formula	symmetry	case	functional	remark	result
CdCaCu4Si2Te8	Amm2	-	GAM	doubtful: it includes the strain energy of another functional's geometry	excess enthalpy over a mechanical mixture of I-42m Cu2CaSiTe4 and I-42m Cu2CdSiTe4 5.016 meV/atom
Sn2In3PtY3	P-62m	(10-10) face, 13.0 Å thick	r2SCAN	-	surface formation energy 0.67 J m⁻²
SiC2N4	Pn-3m	W substitutional on Si, substituted fraction x = 1/8	PBEsol	doubtful	largest atomic spin magnetic moment 0.641 Bohr magnetons
Ga2Ag2Se3Po	C2	As substitutional on Se (site 1 of 2), substituted fraction x = 1/12	HSE06	doubtful	calculated widest gap in the density of states around E_F 0.414 eV; net spin magnetisation per cell 1 Bohr magnetons
Sn2InNi2	Pmmn	(100) face, 4.4 Å thick	r2SCAN+rVV10	-	surface formation energy 1.02 J m⁻²
zinc hexafluorotitanate	Fm-3m	neutral missing Zn atom, 32 atoms per supercell, pure elements as reference	SevenNet-l3i5 (machine-learned potential)	-	defect formation energy 8.27 eV
Sc5Te8	C2/m	Se substitutional on Te (site 2 of 3), substituted fraction x = 1/16	r2SCAN	-	D(E) averaged from about 0.4 eV below to about 0.4 eV above E_F 0.286 states/eV per atom
ordered Hf0.5Zr0.5V2	F-43m	Ti substitutional on Hf, substituted fraction x = 1/4	PBEsol	-	D(E) averaged from about 0.4 eV below to about 0.4 eV above E_F 1.805 states/eV per atom
WNb	Amm2	(010) face, 11.2 Å thick	HSE06	-	calculated band gap 0.00 eV
Cs2RhF4Cl2	I4/mmm	(100) surface, 10.4 Å film	HSE06	-	total magnetic moment per atom 0.11 μ_B/atom
Pd3InAs	P1	neutral Pd vacancy (site 6 of 6), 30-atom cell	HSE06	-	D(E) averaged from about 0.4 eV below to about 0.4 eV above E_F 0.314 states/eV per atom
Zr5P2S4	R-3m	As substituting for P, 1 in 6	r2SCAN+D3(BJ)	-	ΔE_sub 0.72 eV